First-principles data

Task: estimate the r²SCAN on HSE06 geometries result for C at the O position in monoclinic hafnium(IV) oxide (P2$_{1}$/c, no. 14) (charge -1, spin 1/2, on the O site with 4 Hf at a mean 2.20 Å, about C1 symmetry, nucleus: Hf with 6 O at 2.08 to 2.24 Å and 1 C at 2.20 Å, 2.2 Å from the atom with the most spin) (remark: this charge is never the stable one; the isotropic part lacks core polarization).
Answer: A$_{iso}$(¹⁷⁷Hf) -24.6 MHz and b(¹⁷⁷Hf) in A∥ = a + 2b -0.94 MHz